Simulation summary

BEEF-vdW predicts that titanium cobalt germanide (Ti2Co3Ge) (P6_3/mmc) (remark: doubtful: it includes the strain energy of another functional's geometry) has an E_f of -0.40 eV/atom.
SCAN+rVV10 predicts that Zr2Mo2C3N (R-3m) has an E_f of -0.54 eV/atom.
DFT (r2SCAN) predicts that intermetallic Fe3Co3Cu4 (P3m1) has an E_f of 0.09 eV/atom.
hybrid DFT (HSE06) gives yttrium platinum germanide (YPt2Ge2) (I4/mmm) (remark: doubtful: it includes the strain energy of another functional's geometry) an E_f of -0.95 eV/atom.